Crystal; Symmetry; System; Theory; Result
K2Cu2Si3C; I4mm; -; r2SCAN; volume 34.4 Å^3/atom
Nb₂Ru (112̄0) surface; P3̄m1, No. 164; film 6.7 angstroms in thickness; vdW-DF2; theoretical energy band gap 0.00 eV